DFT results

* CrIr₅ [Cmmm]: HSEsol density of states within about 0.2 eV of the Fermi energy 0.556 states/eV per atom, spin polarisation of the electronic states near the Fermi level 26.34 %, max. atomic spin moment ms 2.824 Bohr magnetons
* Nb₃Ru [Fm3̄m]: DFT (LDA) density of states within about 0.2 eV of the Fermi energy 0.535 states/eV per atom, average Fermi velocity 5.646 10⁵ m/s